Calculated properties

In2O3 (Ia-3) with Se on 3.12% of the In sites (9.5×10²⁰ cm⁻³) (periodic array of neutral dopants, site beside 6 O, at the undoped r2SCAN lattice, site symmetry 1) was studied in r2SCAN (remark: not checked against measurements; another form is close in energy, and other methods may prefer it), where its relative change in lattice parameter per unit dopant concentration equals 2.03 Å3 and its calculated energy gap change attributable purely to doping-induced lattice strain equals -0.033 eV.